TiIr2B4 (space group Immm) / WC / electronic DOS in a window of about ±0.2 eV centered on the Fermi energy: 0.316 states/eV per atom
CoPtIr2Ge2Si6 (space group Pm), -3% (001) biaxial strain, out-of-plane dimension fixed / HSE06 / electronic DOS in a window of about ±0.4 eV centered on the Fermi energy: 0.211 states/eV per atom / strain energy per atom: 34.62 meV per atom / direction-averaged in-plane stress σ_ip (positive for tension): -12.92 GPa